First-principles data

crystal; symmetry; functional; remark; energy of formation [eV per atom]
vanadium iron carbide (VFe5C2); P2_1, No. 4; DFT (r2SCAN); doubtful; 0.03